First-principles data

crystal & case & theory & remark & result \\
\hline
amorphous InGaO_x (In/Ga = 1/2) & quenched, defect-free, sample ID 5 & HSE06 ΔSCF on r²SCAN geometries & such values missed their lab check; a learned potential made the glass & mean O 1s − In 3d core-level binding energy difference minus that of crystalline In2O3 0.06 eV; Δ[EB(O 1s) − EB(Ga 2p)] (mean binding energies, relative to crystalline β-Ga2O3) -0.29 eV \\
amorphous InZnO_x (In/Zn = 1/5) & without defects & r²SCAN ΔSCF & such values missed their lab check; a learned potential made the glass & change in the average core-level binding-energy difference O 1s minus In 3d from crystalline In2O3, average of 6 quenched samples -0.02 eV; lowest shift among 6 quenched samples in the mean O 1s minus In 3d binding-energy difference, referenced to crystalline In2O3 -0.11 eV; change in the average core-level binding-energy difference O 1s minus In 3d from crystalline In2O3, maximum among 6 quenched samples 0.07 eV; 1σ variation of the shift in mean ΔBE(O 1s − In 3d) across 6 quenched models 0.07 eV; change in the average core-level binding-energy difference O 1s minus Zn 2p from crystalline ZnO, average of 6 quenched samples -0.44 eV; lowest shift among 6 quenched samples in the mean O 1s minus Zn 2p binding-energy difference, referenced to crystalline ZnO -0.57 eV \\